First-principles data

r²SCAN run on O7 Sr4 Tl2 (130) in Cmcm finished: γ_surf = 0.7 J/m2
r2SCAN+rVV10 run on C2 Ca1 F6 O6 S2 in R-3 finished: K0 = 9 GPa
r²SCAN run on Ge1 P1 S2 Zr2 in P-4m2 finished: density = 5.56 g/cm³, E_compound − E_competing phases = 58 meV per atom, energy of cohesion = 5.45 eV per atom, DOS at EF = 0.28 per eV per atom
r²SCAN run on Ba4 F24 In1 K3 Li4 Zn4 in P-43m finished: density = 4.83 g/cm³, E_compound − E_competing phases = 14 meV per atom, energy of cohesion = 4.40 eV per atom
r²SCAN run on Ca6 O8 Zr1 in Fm-3m finished: ΔHf = -3.3 eV per atom
r²SCAN run on SrF2 in Pnma finished: density = 4.74 g/cm³, E_compound − E_competing phases = 27 meV per atom, energy of cohesion = 5.40 eV per atom; vs expt.: SrF2 (Fm-3m): cohesive energy 367.1 kcal/mol; SrF2 (cubic, Fm-3m): density 4.277 g/cm³ (single crystal, 300 K)
r²SCAN run on Ca1 S2 Sc1 in R-3m finished: modulus of rigidity (G) = 57 GPa, modulus of elasticity = 139 GPa
r²SCAN run on Mn1 O6 Pd1 Te1 (0001) in P-31c finished: γ_surf = 0.8 J/m2